r2SCAN meta-GGA predicts that PuGa (Immm) has a width of the photon-energy range with hyperbolic dispersion of 0.00 eV.
r2SCAN with spin–orbit coupling predicts that Co2PdPt (Cmmm) has a magnetic anisotropy constant K of 2.28 MJ/m³, an E_MCA of 0.38 meV per magnetic atom, a magnetocrystalline anisotropy field μ₀H_A of 5.4 T, a magnetic hardness parameter of 1.58 and an upper limit of the energy product of 227 kJ/m³.
r2SCAN+rVV10 with HSE06 band edges predicts that GeSb2Te4(0001) on an YOF(0001) substrate (remark: this method missed its lab check) has a conduction band lineup (GeSb2Te4 measured from YOF) of -3.77 eV.
r2SCAN+rVV10 predicts that AgHg2Br6 (C2/c) has an electric field gradient Vzz at Ag of 2.32 ×10²¹ V/m², an Ag quadrupolar asymmetry parameter ηQ of 0.30, an electric field gradient Vzz at Hg of -42.6 ×10²¹ V/m², a Hg quadrupolar asymmetry parameter ηQ of 0.23, a magnitude of e²qQ/h at the Hg site of 398 MHz and a highest Hg NQR frequency of 201 MHz.
r2SCAN with spin–orbit coupling predicts that NiPt3Ga (Cmcm) has a magnetic anisotropy constant K of 0.56 MJ/m³, an E_MCA of 0.25 meV per magnetic atom, a magnetocrystalline anisotropy field μ₀H_A of 6.9 T, a magnetic hardness parameter of 4.09 and an upper limit of the energy product of 8 kJ/m³.
r2SCAN with spin–orbit coupling gives CrFe2Ni (I4/mmm) a magnetic anisotropy constant K of 0.66 MJ/m³, an E_MCA of 0.065 meV per magnetic atom, a magnetocrystalline anisotropy field μ₀H_A of 2.6 T, a magnetic hardness parameter of 1.44 and an upper limit of the energy product of 79 kJ/m³.
r2SCAN meta-GGA gives Fr2YbAgF6 (Fm-3m) a Bader volume averaged over Fr sites of 36.6 Å3, a Bader volume averaged over Ag sites of 19.4 Å3, a Bader volume averaged over Yb sites of 11.9 Å3 and a Bader volume averaged over F sites of 15.4 Å3.
r2SCAN meta-GGA predicts that ScCo2Ga (P4/mmm) (remark: The state that began with all its spins parallel has moments of quite other sizes, and lies 42 meV per spin above this order in r2SCAN, which is far less than in the model. So its spins don't follow the model, and none of these values can be relied on) has a paramagnetic Curie–Weiss temperature of -38 K and a lowest spin-wave speed c_min of 140 km/s.
r2SCAN with spin–orbit coupling predicts that Mn2AlSi (I4/mmm) has a magnetic anisotropy constant K of -0.0058 MJ/m³ and an E_MCA of -0.0009 meV per magnetic atom.
r2SCAN+U predicts that Ba2ZnFe2F14 (Pc) has a Js of 0.36 T.
r2SCAN with spin–orbit coupling predicts that positive charge carriers (holes) in SrIrIn4 (Pmma) (remark: The undoped crystal's own electrons and holes change the coefficient by 10 μV/K or more up to 10²¹ per cm³ at 300 K, up to 10²¹ at 600 K and up to 10²¹ at 900 K, and the second set's often at heavier doping and lower temperature too. Those values hang on the overlap, and on giving electrons and holes the same relaxation time) has a thermopower S with 1e+18 carriers/cm³ at 300 K of 2 μV/K, a thermopower S with 1e+19 carriers/cm³ at 300 K of 2 μV/K, a thermopower S with 1e+20 carriers/cm³ at 300 K of 2 μV/K and a thermopower S with 1e+21 carriers/cm³ at 300 K of 2 μV/K.
r2SCAN with spin–orbit coupling predicts that HfNiRhPt (Pmmm) has a magnetic anisotropy constant K of 0.31 MJ/m³ and an E_MCA of 0.11 meV per magnetic atom.